According to optB88-vdW//rev-vdW-DF2, SiF4 on Si-terminated h-MoSi2(10-11) (remark: the same calculation in rev-vdW-DF2 missed its lab check) has an energy of adsorption (negative = exothermic) of -0.30 eV and a formation energy E_f with respect to gaseous HF, SiH4 and H2 of -5.65 eV.
At the RPBE on r²SCAN+rVV10 geometries level, a shorted capacitor of wurtzite Al0.67Sc0.33N (0001) on Ti-ended TiN(111) and under Ru(0001) (8 cation planes thick, ordered alloy with zigzag chains of the rarer cation, rock-salt TiN and hcp Ru strained to fit the film, abrupt single-domain model, at the top electrode) (remark: the same calculation in r2SCAN+rVV10 missed its lab check; the bottom electrode is strained by up to 5.6%; includes any change in the interface's bonding) shows a ΔφBn on switching P from pointing toward the electrode to pointing away from it of -0.04 eV.
At the transition-state theory with Eckart tunneling on PW6B95-D3(BJ)//ωB97X-D3(BJ) level, the gas-phase oxidative addition Rh(C2H4)Cp + CH3CH2I → Rh(C2H4)(C2H5)CpI (remark: the same calculation in ωB97M-V missed its lab check on rates; may be far slower at low pressure; backside and radical paths weren't searched) shows a base-10 logarithm of the limiting high-pressure rate constant k∞ in cm³ molecule⁻¹ s⁻¹ at 100 °C of -16.2, a base-10 logarithm of the limiting high-pressure rate constant k∞ in cm³ molecule⁻¹ s⁻¹ at 200 °C of -16.0, a base-10 logarithm of the limiting high-pressure rate constant k∞ in cm³ molecule⁻¹ s⁻¹ at 300 °C of -15.9 and a base-10 logarithm of the limiting high-pressure rate constant k∞ in cm³ molecule⁻¹ s⁻¹ at 400 °C of -15.7.
According to DFT-r2SCAN, tungsten impurity at the CSL Σ3 (112)[1-10] symmetric tilt boundary in face-centred cubic rhodium (one Rh atom replaced by solute per 0.71 nm² of GB, 0.5 Å from the boundary plane) (remark: this method missed its lab check) has a segregation energy ΔE_seg from a bulk Rh substitutional site (negative if bound) of 0.24 eV.
According to DFT-HSE06, hexagonal ZrCuGa (P6_3/mmc) (r2SCAN lattice parameters and atomic positions) (remark: the lattice has imaginary phonons at 295 K in one or more functionals) has an average Fermi velocity of 5.11 ×10⁵ m/s.
According to rev-vdW-DF2//r²SCAN+rVV10, the reaction H(g) + NH2* → NH* + H2(g) (abstraction by a radical) at a surface Si atom at a step's edge on otherwise H-covered 4H-SiC(000-1) with bilayer steps (a neighbouring Si bears H, 2.62 nm² cell) (remark: not checked against measurements) has a reaction energy ΔE, separated reactants → separated products of 0.05 eV.
At the r²SCAN+rVV10//rev-vdW-DF2 level, SiH3SiHSiH3* dissociation to SiH3SiH* + SiH3* on Si-terminated TiSi2 (C54) (111) (remark: not checked against measurements) shows an energy change of the surface reaction, each species adsorbed on its own of -0.21 eV.
According to DFT-HSE06, a vacancy of Sn next to interstitial H in rutile SnO2 (P42/mnm) (charge -2, spin 1/2, about C1 symmetry, nucleus: H with 1 O at 0.98 Å, part of the defect, 3.44 Å from the atom with the most spin) has a ¹H HFC Axx (principal value of smallest magnitude) of -1.80 MHz, a ¹H principal hyperfine coupling constant (intermediate in magnitude) of -1.92 MHz and a ¹H A-tensor principal component of greatest magnitude of 3.69 MHz.
According to DFT (LDA), wurtzite Zn0.67Mg0.33O with Al on 8.33% of the cation sites and compensating vacancies on 4.17% of the cation sites (stress-free, one quasi-random Zn26Mg16Al4O48 cell) (remark: not checked against measurements) has a lattice constant a of 3.198 Å and a c of 5.040 Å.
At the r²SCAN+rVV10 level, the reaction [C2H3O2]* + AlMe2(OiPr) → Me* + [C2H3O2]AlMe(OiPr)* (AlMe2(OiPr) = isopropoxodimethylaluminium) at a full inhibitor layer of acetic acid (bound by AcOH + OH* → C2H3O2* + H2O; 5.4 per nm²), less one molecule per cell, on a-Al2O3 with a surface OH coverage of 7.2 per nm² (A = 1.11 nm² per cell) (remark: not checked against measurements; an unconfirmed saddle; one patch of a glass that a learned potential made; the reference layer relaxed to a lower form; the slab has a lower form) shows a transition-state energy relative to the separated reactants of 0.37 eV and an Ea from the adsorbed state of 2.06 eV.
At the DFT-PBEsol level, the band of the Hf-Cl stretch of Cl bonded to Hf (mixed with the skeletal bend at Hf bonded to three Cl and three O; skeletal bend at Hf bonded to Cl and six O; one mode per cell) at the reacting site after the step O-H* + HfCl4 → O-HfCl3* + HCl on hydroxylated m-HfO2(-111) surface (OH coverage: 2.3 nm⁻² terminal, 2.3 nm⁻² bridging) (in-plane cell area of 1.3 nm²) (remark: not checked against measurements; the product may have lower forms; less sure, as it couples to atoms that were held) shows an IR intensity per cell with the field normal to the surface of 7.9 km/mol.
According to HISS, an As dangling bond, one As, one Ga and one In backbond, near the Al2O3/In0.5Ga0.5As(001) interface with As-terminated In0.5Ga0.5As (1.3 Å into the In0.5Ga0.5As from interface 1, the upper As-terminated (001) face of In0.5Ga0.5As against Al2O3, total charge 0, reaction: As• + HF → As-F + H) (remark: one path at one site in one model; the dangling bond's spin starts on another atom; the released atom ends up bonded, not free; an end point may not be fully relaxed; may include a change elsewhere in the stack; more than one step, with one saddle converged; the path dips below its start; not checked against measurements) has an energy barrier from the initial state to the transition state of 1.50 eV.